{"compound": "ZrSn4S2Se8", "space_group": "P3m1", "system": "neutral Se vacancy (site 5 of 8), 45-atom cell", "method": "r2SCAN+D3(BJ)", "average nearest-neighbor outward relaxation at the defect site [Å]": 0.071, "displacement d_max of the most displaced host atom [Å]": 0.537}